Simulation summary

| compound | symmetry | theory | result |
|---|---|---|---|
| orthorhombic TaAs | Cmcm | HSE06 | calculated Eg 0.00 eV |
| tetragonal GaAuTeSe | P4mm | PBEsol+D3 | calculated Eg 0.00 eV |
| orthorhombic Hg₃PbSeTe₃ | Pmm2 | HLE17 | conduction-band effective mass 0.40 m_e |
| Rb2Ag2HfTe4 | C2/m | r²SCAN | average volume per atom 32.2 Å³ per atom |